Calculated properties

Formula; Method; Remark; Standard deviation over sites of the Fermi level, counted upwards from the conduction band minimum, at which the ion takes two electrons and parts into a neutral O vacancy and a distant ion (charge +1) [eV]
substitutional F on the O site in amorphous Ga-Zn-O (Ga:Zn = 1:5); HISS; "a learned potential made the glass; not checked against measurements"; 0.21